Computed values

vdW-DF-cx run on K4OBr2 (I4/mmm), +3% uniaxial strain along [110] finished: strain-induced change in total energy = 2.069 meV atom⁻¹, uniaxial stress (tension positive) = 0.697 GPa